According to GGA-PBE, YTiO3 (space group Pm-3m) has a heat of formation of -2.96 eV per atom.
According to GLLB-SC, SnGeSeTe (space group Pm) has a conduction-band effective mass of 0.26 mₑ.